compound; space group; case; theory; surface energy [J/m^2]
SbSi15F64(111) slab; P-43m; -; r2SCAN+rVV10; 0.13
Ti3Nb2; I4/mmm; (107) surface; r2SCAN+rVV10; 2.15
InAl2As3; Cc; (021) surface; r2SCAN+rVV10; 1.05
ordered Hf0.5Zr0.5Os(110) slab; Fm-3m; -; r²SCAN; 2.67